Computed values

gaseous IrCp(CO)(CNMe), name: carbonyl(cyclopentadienyl)(methyl isocyanide)iridium by ωB97M-V//ωB97X-D3(BJ) (remark: not checked against measurements; the ion is at best metastable; a dipole-bound anion wouldn't show in this basis) -> adiabatic EA -0.17 eV
BaIrGe3 (I4mm), r2SCAN structure by r2SCAN+SOC + Boltzmann transport with a constant mean free path (remark: not checked against measurements) -> relative resistivity change in a transverse magnetic field (orbital effect, averaged over three axes, B times mean free path of 100 T nm) 0.67 %, relative resistivity change in a transverse magnetic field (orbital effect, averaged over three axes, B times mean free path of 1000 T nm) 27 %, ordinary (orbital) longitudinal magnetoresistance averaged over three axes at a field–mean-free-path product of 100 T nm 0.29 %, ordinary (orbital) longitudinal magnetoresistance averaged over three axes at a field–mean-free-path product of 1000 T nm 9.6 %
non-crystalline In–Ga–Zn oxide with [In]:[Ga]:[Zn] = 3:1:2, O atom (bonded to 1 In, 2 Ga and 1 Zn; 2.94 Å from the defect) at an O vacancy holding one H (charge -1; as H on metal; the missing O was bonded to 2 In, 1 Ga and 1 Zn; nearest metals Ga at 1.9 Å, Zn at 1.9 Å, In at 2.1 Å, In at 2.3 Å and In at 3.7 Å) by r2SCAN (remark: such values missed their lab check; a learned potential made the glass; metals trap two of the electrons, and in HSE06 such forms are almost never as stable as charge +1; the sign means little, as η is near 1) -> nuclear quadrupole coupling constant C_Q of ¹⁷O -2.38 MHz, η_Q 0.90
amorphous InGaZnO4 (a-InGaZnO4), O atom (bonded to 1 In and 2 Ga; 3.12 Å from the defect) at an O vacancy (charge 0; the missing O was bonded to 1 In, 1 Ga and 2 Zn; nearest metals Ga at 1.7 Å, Zn at 1.8 Å, Zn at 2.3 Å, In at 2.4 Å and Zn at 3.2 Å) by r2SCAN (remark: such values missed their lab check; a learned potential made the glass) -> nuclear quadrupole coupling constant C_Q of ¹⁷O 6.11 MHz, η_Q 0.74